r²SCAN predicts that WMoN in P2/m, No. 10 has a N(E) within ~0.2 eV of EF of 0.525 states/eV per atom.
PBEsol gives a (11-20) slab of InGaNSb in P3m1, No. 156 (5.8 Å film) (remark: doubtful) a N(E) within ~0.2 eV of EF of 0.077 states/eV per atom.
PBE gives a (111) slab of L12 PtAu3 in Pm-3m, No. 221 (9.3 Å film) (remark: doubtful) a N(E) within ~0.2 eV of EF of 0.440 states/eV per atom.
PBE predicts that Si2CGe in P3m1, No. 156 has a N(E) within ~0.2 eV of EF of 0.199 states/eV per atom.
PBE predicts that ZrPtS2Te2 in Pm has a N(E) within ~0.2 eV of EF of 0.186 states/eV per atom.
PW91 predicts that a (0001) thin film of Re3Ni (about 9 Å thick, with Co for the outermost Ni) has a N(E) within ~0.2 eV of EF of 0.987 states/eV per atom, a spin polarization near the Fermi level of -27.13 % and a maximum site-projected spin moment of 0.629 μB.
PBE gives a (110) slab of Na3Pb2 in C2/m, No. 12 (10.1 Å film) (remark: doubtful) a N(E) within ~0.2 eV of EF of 0.420 states/eV per atom.
PBEsol gives a (0001) thin film of Fe3Sn (about 8 Å thick, with Ge for the outermost Sn) a N(E) within ~0.2 eV of EF of 0.766 states/eV per atom, a spin polarization near the Fermi level of -27.87 % and a maximum site-projected spin moment of 2.445 μB.
LDA gives a (100) slab of Ni2GaAs in Pmn21, No. 31 (3.5 Å film) a N(E) within ~0.2 eV of EF of 0.799 states/eV per atom.
PBE predicts that Hf2Ag in I4/mmm, No. 139 has a N(E) within ~0.2 eV of EF of 0.423 states/eV per atom and a mean carrier speed at the Fermi energy of 4.559 10⁵ m/s.
PBE predicts that Ta2NbC3 in Immm, No. 71 has a N(E) within ~0.2 eV of EF of 0.308 states/eV per atom.
PBEsol gives a (110) slab of iron in Fm-3m, No. 225 (10.8 Å film) (remark: doubtful) a N(E) within ~0.2 eV of EF of 1.838 states/eV per atom.